| Crystal | Case | Functional | Remark | Result |
|---|---|---|---|---|
| clean Si(100)-p(2×2) surface with asymmetric dimers | surface Si atom (bonded to 3 Si, and to C of the adsorbate; 0.2 Å below the adsorbate-free surface's top heavy atom; one of 2 alike) beside reacted InMe3 (split into CH3In (on Si) and 2 × CH3 (on Si)), coverage 0.85 per nm² | HSE06 ΔSCF on r²SCAN+rVV10 geometries | its lab check passed, but had no case like this; other products may be lower | Si 2p3/2 XPS binding energy referred to the vacuum level of the surface before adsorption and calibrated to a single measured peak 104.46 eV; Si 2p3/2 BE shift from the substrate signal 0.16 eV |
| amorphous SiO2 with 4.1 Si-CH3 per nm² | surface Si atom (bonded to 2 O and C, and to Cl of the adsorbate; 1.9 Å below the adsorbate-free surface's top heavy atom) beside reacted HfCl4 (split into Cl3Hf (on O) and Cl (on Si)), coverage 0.69 per nm² | r²SCAN ΔSCF on r²SCAN+rVV10 geometries | its lab check passed, but had no case like this; one small patch, and a learned potential made the glass; other products may be lower | Si 2p3/2 XPS binding energy referred to the vacuum level of the surface before adsorption and calibrated to a single measured peak 107.60 eV; Si 2p3/2 BE shift from the substrate signal -0.49 eV; ΔBE_initial(Si 2p3/2) vs. substrate peak -0.22 eV; Si 2p3/2 final-state shift vs. the substrate line -0.27 eV |
| clean NiSi(010) (Pnma setting, b the shortest axis) | surface Si atom (bonded to 2 Ni and 2 Si, and to O of the adsorbate; 0.4 Å above the adsorbate-free surface's top heavy atom) beside intact adsorbed NO, coverage 0.89 per nm² | r²SCAN ΔSCF on r²SCAN+rVV10 geometries | its lab check passed, but had no case like this; the thin slab distorts; the surface is metastable, as it has a lower form; at best metastable, as a reacted form is lower | Si 2p3/2 core-level binding energy relative to EF (calibrated against one experimental peak) 99.83 eV; Si 2p3/2 BE shift from the substrate signal 0.26 eV; ΔBE_initial(Si 2p3/2) vs. substrate peak 0.22 eV; Si 2p3/2 final-state shift vs. the substrate line 0.04 eV |
| (111)-oriented CoSi₂ with a bare surface ending in the atomic planes Si, Co, Si | surface Si atom (bonded to 3 Co and 3 Si, and to N of the adsorbate; 0.1 Å below the adsorbate-free surface's top heavy atom) beside intact adsorbed NH2, coverage 0.91 per nm² | r²SCAN ΔSCF on r²SCAN+rVV10 geometries | its lab check passed, but had no case like this | Si 2p3/2 core-level binding energy relative to EF (calibrated against one experimental peak) 99.47 eV; Si 2p3/2 BE shift from the substrate signal 0.08 eV; ΔBE_initial(Si 2p3/2) vs. substrate peak 0.03 eV; Si 2p3/2 final-state shift vs. the substrate line 0.05 eV |
| adsorbate-free β-Si₃N₄(0001) | Si atom (in SiH3; bonded to 3 H, and to N of the surface) of reacted SiH4 (split into SiH3 (on N and Si) and H (on Si)), coverage 0.67 per nm² | PBEsol ΔSCF on r²SCAN+rVV10 geometries | its lab check passed, but had no case like this; the surface is metastable, as it has a lower form; other products may be lower | Si 2p3/2 XPS binding energy referred to the vacuum level of the surface before adsorption and calibrated to a single measured peak 107.36 eV; Si 2p3/2 BE shift from the substrate signal 0.64 eV |
| clean α-Al₂O₃(0001) surface | Si atom (in Cl3Si; bonded to 3 Cl, and to O of the surface) of reacted SiCl4 (split into Cl3Si (on Al and O) and Cl (on Al)), coverage 0.73 per nm² | PBEsol ΔSCF on r²SCAN+rVV10 geometries | its lab check passed, but had no case like this; other products may be lower | Si 2p3/2 XPS binding energy referred to the vacuum level of the surface before adsorption and calibrated to a single measured peak 108.69 eV |
| pristine (001) facet of C54-type TiSi₂ | surface Si atom (bonded to Si and 3 Ti, and to C of the adsorbate; 0.1 Å above the adsorbate-free surface's top heavy atom) beside intact adsorbed W(CO)6, coverage 0.64 per nm² | RPBE ΔSCF on r²SCAN+rVV10 geometries | its lab check passed, but had no case like this; the thin slab distorts; the surface is metastable, as it has a lower form; at best metastable, as a reacted form is lower | Si 2p3/2 core-level binding energy relative to EF (calibrated against one experimental peak) 99.41 eV; Si 2p3/2 BE shift from the substrate signal 0.33 eV |